Calculated properties

According to r2SCAN, a near-interfacial H_i defect in a heterostructure of HfO2/SiO2 on Si0.75Ge0.25(001) epitaxially strained to Si (d = 1.3 Å from interface 1 (upper Si0.75Ge0.25(001)/a-SiO2 interface) into amorphous SiO2, q = +1: 1 Si neighbours, q = -1: 1 Si neighbours) (remark: one site in one model; a metastable level in HSE06; its rebonding leaves an atom further out short of a bond; not converged with the cell's size; the same calculation in HSE06 missed its lab check) has an E_t − E_v (+1/0), Si0.75Ge0.25 of 0.05 eV.

According to HISS, a regular Si-Si bond with added H and F near the interface of SiO2 on Si0.75Ge0.25(001) strained to Si (1.6 Å into the Si0.75Ge0.25 from interface 1) (remark: one site in one model; one charge is only metastable; its depth differs with its charge; the same calculation in HSE06 missed its lab check) has an E_t − E_v (+1/0), Si0.75Ge0.25 of -0.39 eV.